formula  symmetry  method  mean atomic volume [A^3/atom]
Mn₂NiSn₃  Cmmm, No. 65  r2SCAN  19.1